First-principles data

With harmonic transition-state theory on r2SCAN+rVV10//rev-vdW-DF2, we obtain for the reaction Ni(CH2CHCH2)* + H* → Ni* + CH3CHCH2* on Ni/Si-terminated NiSi(010) (axes b < a < c) (remark: the same calculation in rev-vdW-DF2 missed its lab check on barriers) a log10 of the forward rate constant in s⁻¹ (200 °C, per site at unit coverages) of 1.6, a log10 of the forward rate constant in s⁻¹ (300 °C, per site at unit coverages) of 3.6, a log10 of the forward rate constant in s⁻¹ (400 °C, per site at unit coverages) of 5.0 and a log10 of the backward rate constant in s⁻¹ (300 °C, per site at unit coverages) of 3.0.
Calculations on the elementary step SiH$_2$I$_2$* → SiH$_2$I* + I* on the Si termination of NiSi$_2$(111) at 8.7 nm⁻² Cl precoverage (in-plane cell area 1.15 nm²) with harmonic transition-state theory on r2SCAN+rVV10//rev-vdW-DF2 (remark: the same calculation in rev-vdW-DF2 missed its lab check on clean surfaces' barriers; the surface itself rearranges; the barrier may be too high, as the path starts above the reactants' lowest state; the layer rearranges into a higher form than its reference, and a lower one may exist) yield a log10 of the forward rate constant in s⁻¹ (200 °C) of -17.0, a log10 of the forward rate constant in s⁻¹ (300 °C) of -12.0 and a log10 of the forward rate constant in s⁻¹ (400 °C) of -8.5.